Computed values

According to r2SCAN, the SmPd2Ge (201) surface (Pnma, orthorhombic) has a surface energy σ of 1.23 J m⁻².
According to r2SCAN, Li2PbSiS4 (I-42m, tetragonal) has an elastic shear modulus of 22 GPa and an E-modulus of 56 GPa.
According to r2SCAN+rVV10, Na3TeF (Pm-3m, cubic) has an elastic shear modulus of 25 GPa and an E-modulus of 60 GPa.
According to r2SCAN, Na2VO3 (Pnma, orthorhombic) has a formation energy per atom of -2.33 eV per atom.